[r2SCAN+rVV10] α-quartz SiO2(10-10) with 7.6 vicinal silanols per nm², etch step (*O)Si(OH)3 + H2O(g) → *OH + Si(OH)4(g) (H2O breaking the last Si-O back bond, with a neighbouring group of the surface as the proton's relay; once the site has reacted with 2 H2O), 1.31 nm² cell (remark: this method missed its lab check on barriers): activation barrier (from the adsorbed state) = 1.92 eV, transition-state energy (relative to the separated reactants) = 1.10 eV, reverse barrier (from the adsorbed products) = 1.42 eV